Computed values

compound	system	functional	remark	initial-state In 1s core-level binding energy shift relative to the In average in the defect-free film [eV]	ΔE_B(In 1s, initial state) with respect to the same site in the defect-free cell [eV]
amorphous form of InGaZnO4	In atom (with a share of the trapped electrons; neighbours O at 2.11, 2.13, 2.27 and 2.56 Å; nearest metal In at 2.94 Å; 3.6 Å from the defect) at interstitial H (charge -1; as a hydroxyl; nearest metals Zn at 2.2 Å, Ga at 2.2 Å, Ga at 2.6 Å, Zn at 2.8 Å and In at 3.1 Å)	r2SCAN	not checked against measurements; a learned potential made the glass; metals trap two of the electrons, and in HSE06 such forms are almost never as stable as charge +1; includes a lasting rearrangement of the glass; without the cell's charged background, about 0.2 eV higher per unit of positive charge; with the core hole its sign may differ	0.26	-0.14